Computed values

Task: estimate the PBE result for LiNaNb2O4 [P-3m1, no. 164] (remark: doubtful).
Answer: conduction-band effective mass 1.46 m₀

Task: estimate the r²SCAN result for CoMgO2 [Pmn21, no. 31] (remark: not the ground state).
Answer: conduction-band effective mass 0.31 m₀

Task: estimate the vdW-DF-cx result for 3R delafossite CuO2Y (remark: doubtful).
Answer: conduction-band effective mass 0.67 m₀

Task: estimate the PBE+SOC result for an atomically thin sheet of Te2W (isotropic in-plane strain of +0.75%).
Answer: conduction-band effective mass 0.36 m₀

Task: estimate the LDA result for half-Heusler NiSbSc (remark: doubtful: the gap is so narrow that the bands may be inverted).
Answer: conduction-band effective mass 0.79 m₀

Task: estimate the PBE result for GaInO3 [Cm, no. 8] (under uniaxial strain of +2% in the [010] direction, other dimensions fixed).
Answer: conduction-band effective mass 0.17 m₀

Q: What does LDA give for ScInN2 [C2/m]?
A: The conduction-band effective mass is 0.44 m₀.

Task: estimate the PBEsol+U result for ZnAl2O4 spinel [Fd-3m] (-2.4% biaxial strain in the (001) plane).
Answer: conduction-band effective mass 0.36 m₀

Q: What does PBE give for HNaO4Se [P21/c, no. 14]?
A: The conduction-band effective mass is 0.67 m₀.

Task: estimate the PBE+D3(BJ) result for SnO [Pmn21] (+2% uniaxial strain along [001], other dimensions held).
Answer: conduction-band effective mass 0.33 m₀

Task: estimate the PBE result for La3TaO7 [Cmmm] (-0.5% biaxial strain in the (001) plane) (remark: doubtful).
Answer: conduction-band effective mass 0.90 m₀

Task: estimate the PW91 result for zinc-blende AlP.
Answer: conduction-band effective mass 0.33 m₀

Q: What does vdW-DF give for Al2BaO6Ti [R32, no. 155]?
A: The conduction-band effective mass is 1.09 m₀.

Q: What does PBE give for Cs2LaTe6YZn2 [C2/m, no. 12] (uniaxially strained by +2% along [001])?
A: The conduction-band effective mass is 0.35 m₀.

Task: estimate the PBEsol result for Al2NP [Cm].
Answer: conduction-band effective mass 0.25 m₀

Task: estimate the r²SCAN result for AgO6ScTi2 [I-42m, no. 121] (remark: doubtful).
Answer: conduction-band effective mass 1.50 m₀

Q: What does PBE give for double perovskite Ba2CaO6Te (under 6 GPa pressure)?
A: The conduction-band effective mass is 0.49 m₀.

Q: What does PBEsol give for Cl3CsSr [Cm, no. 8]?
A: The conduction-band effective mass is 0.41 m₀.

Q: What does GFN1-xTB (tight binding) give for an atomically thin sheet of MoS3SeW (in-plane uniaxial ε = +1.6%, ⊥ shortest lattice translation, other dimensions kept constant)?
A: The conduction-band effective mass is 0.50 m₀.

Task: estimate the PBEsol result for YNbO4 [P21].
Answer: conduction-band effective mass 1.88 m₀

Task: estimate the PBEsol result for Al6PAs2Sb3 [P3m1] (remark: doubtful).
Answer: conduction-band effective mass 0.36 m₀

Q: What does GLLB-SC give for O4SiTi [I41md, no. 109] (biaxially strained by +1.5% in the (100) plane, cell otherwise fixed) (remark: doubtful)?
A: The conduction-band effective mass is 3.19 m₀.

Task: estimate the LAK result for Pb4SeSnTe4 [Imm2, no. 44] (remark: doubtful).
Answer: conduction-band effective mass 0.24 m₀

Q: What does LDA give for GeSi11 [Pmm2, no. 25] (uniaxially strained by +1% along [010])?
A: The conduction-band effective mass is 0.26 m₀.